Computed values

1. Σ31 (651)[-111] symmetric tilt grain boundary in CsCl-type IrAl: r2SCAN meta-GGA (remark: not checked against measurements) work of separation 3.10 J/m²